compound	case	theory	remark	result
a-SiO2 (4.1 OH/nm²)	C atom (in a molecule with no bond to the surface; bonded to 3 H and S) of intact adsorbed MeSO3H, 0.69 nm⁻² coverage	HSE06 ΔSCF on r²SCAN+rVV10 geometries	its lab check passed, but had no case like this; one small patch, and a learned potential made the glass; the surface is metastable, as it has a lower form	C 1s XPS binding energy referred to the vacuum level of the surface before adsorption and calibrated to a single measured peak 291.00 eV
the gas-phase dissociative electron attachment e⁻ + SiH2(NsBu2) → SiH(NsBu2)⁻ + H	-	r²SCAN-D4//ωB97X-D3(BJ)	not checked against measurements	thermodynamic threshold (T = 0 K) 2.00 eV